First-principles data

compound & symmetry & case & method & remark & result \\
\hline
rhombohedral Ag1 Mg4 Pd1 Pt2 (112̄0) & #166 & 11.2 Å film & r2SCAN & - & surface energy γ 1.2 J/m² \\
orthorhombic I5 Li1 Na4 (100) & #71 & 4.4 Å film & r2SCAN+D4 & - & conduction band minimum below the vacuum level 1.9 eV \\
rhombohedral Mg2 S7 Zn5 & #160 & Cd atom occupying a Mg lattice site (site 2 of 2), 1 in 6 & PET-OMAD-S+D3(BJ) (machine-learned potential) & - & ΔE_sub 1.7 eV \\
Pd4GaAl3 & R3 & neutral Pd-on-Ga antisite, 32-atom cell, from the pure elements & r2SCAN & - & energy of formation 1.3 eV \\
rhombohedral Co8 Fe3 Ga5 & #166 & neutral antisite Ga on the Fe sublattice (site 1 of 2), 48-atom cell, from the pure elements & r2SCAN+rVV10 & doubtful: it includes the strain energy of another functional's geometry & energy of formation 0.6 eV \\
hexagonal C2 S1 Se1 Ti4 & #187 & Cl atom occupying a S lattice site, 1 in 4 & r2SCAN & - & cell parameter a 3.240 angstrom; unit cell dimension c 11.45 angstrom; average bond length at the dopant site (6 nearest neighbors) 2.587 angstrom; change in average atomic volume 0.641 % \\
monoclinic In4 N8 Sc1 Y3 & #8 & neutral O interstitial defect, 32-atom cell & HSE06 & - & calculated widest band gap in the vicinity of the Fermi level 2.246 eV; calculated energy of the lowest unoccupied state relative to the highest occupied state 2.246 eV \\
monoclinic Mo3 Nb2 W2 (100) & #12 & 14.9 Å film & LDA & - & work function 4.1 eV \\
Hf3Zr2C5 & I4/mmm & neutral Hf vacancy (site 2 of 2), 50-atom cell, from the pure elements & r2SCAN+rVV10 & doubtful: it includes the strain energy of another functional's geometry & energy of formation 9.9 eV \\
cubic Hf1 Ir1 Mo1 Zr1 & #216 & - & r2SCAN+SOC & - & DOS within ~0.4 eV of EF 0.783 states/eV per atom \\
orthorhombic C1 N2 Nb3 & #71 & neutral vacancy on the Nb sublattice (site 1 of 2), 30-atom cell & r2SCAN & - & mean radial displacement of the defect's first coordination shell (positive outward) 0.049 angstrom; maximum host-atom displacement 0.194 angstrom \\
monoclinic As1 In4 P3 S8 Se8 & #5 & - & HSE06 & doubtful: it includes the strain energy of another functional's geometry & mixing energy relative to InPS₂Se₂ and InAsS₂Se₂ in the C2 structure 0.561 meV/atom \\
EuRu2Si2 & I4/mmm & - & HSE06 & - & calculated Eg 0.0 eV \\
tetragonal C1 Hf4 N1 (100) & #109 & 11.3 Å film & LDA & - & DOS within ~0.2 eV of EF 0.667 states/eV per atom \\
monoclinic Hf1 O4 Zn2 & #12 & Sb atom occupying a Zn lattice site, 1 in 10 & r2SCAN & - & net spin magnetic moment per cell 1 Bohr magnetons; maximum local spin moment 0.145 Bohr magnetons \\
Pd7AlGe2 & I4/mmm & (100) surface, 8.0 Å film & HSE06 & - & work function 4.7 eV \\
BaAg3Te3 & R-3 & neutral Ba vacancy, 28-atom cell & r2SCAN+SOC & - & DOS within ~0.4 eV of EF 0.686 states/eV per atom \\
trigonal Al5 As3 In1 Sb3 & #156 & Si atom occupying an In lattice site, 1 in 4 & PBEsol & - & calculated energy of the lowest unoccupied state relative to the highest occupied state 0.000 eV \\
A15 Nb3Pt & Pm-3n & Li substituting for Nb, 1 in 24 & r2SCAN+SOC & - & DOS within ~0.4 eV of EF 0.891 states/eV per atom \\
tetragonal In2 Se1 Sn1 (110) & #122 & 6.7 Å film & r2SCAN & - & valence band maximum below the vacuum level 4.6 eV \\
Sc2AgGa & Fm-3m & neutral Ag-on-Sc antisite, 32-atom cell & r2SCAN+rVV10 & - & DOS within ~0.4 eV of EF 0.660 states/eV per atom \\
tetragonal Ag1 Cu2 Ni1 & #123 & neutral vacancy on the Cu sublattice, 32-atom cell & r2SCAN & - & DOS within ~0.4 eV of EF 0.716 states/eV per atom \\
kesterite copper zinc tin selenide & - & Na atom occupying a Cu lattice site (site 2 of 2), 1 in 10 & r2SCAN+D3(BJ) & - & ΔE_sub -1.4 eV \\
Al8 Cu1 & - & slab cut parallel to the (100) plane, about 8 Å thick ({110} on the underlying cubic axes), with Ti for the outermost Al & PBEsol+DMFT & - & largest long-lived d-shell local moment in the paramagnetic state 0.572 Bohr magnetons; maximum instantaneous local moment of a d shell 1.807 Bohr magnetons; quasiparticle mass enhancement 1.301 \\
Mo1 S2 Te2 W1 & - & 2D sheet & HSE12s & - & calculated widest band gap in the vicinity of the Fermi level 1.574 eV; calculated energy of the lowest unoccupied state relative to the highest occupied state 1.574 eV \\
AgSn5 & Fmmm & Cu substituting for Ag, 1 in 4 & PBEsol & - & ΔE_sub 0.1 eV \\
rhombohedral Ag1 Br1 O2 Sr2 (112̄0) & #166 & 6.0 Å film & r2SCAN & - & conduction band minimum below the vacuum level 1.6 eV \\
beta-TaNO (100) & - & 14.7 Å film & TASK & - & conduction band minimum below the vacuum level 4.4 eV \\
Co4Ga3Ge & P4/mmm & Fe substituting for Co (8-fold site), 1 in 16 & PBEsol & doubtful: the average over energy may be far from the value at the Fermi level itself, and can even change the other way & spin polarization near the Fermi level 11.24 % \\
orthorhombic B4 Mo2 Ti3 W1 & #38 & neutral vacancy on the B sublattice (site 1 of 3), 30-atom cell & OFR2 & - & DOS within ~0.4 eV of EF 0.444 states/eV per atom \\
tetragonal Al1 N2 Sc1 & #99 & Zr atom occupying a Sc lattice site (site 1 of 3), 1 in 12 & HSE06 & doubtful & calculated widest band gap in the vicinity of the Fermi level 1.133 eV \\
monoclinic Rh2 Y2 Zn1 (100) & #15 & 9.5 Å film & vdW-DF3-opt2 & - & work function 3.5 eV \\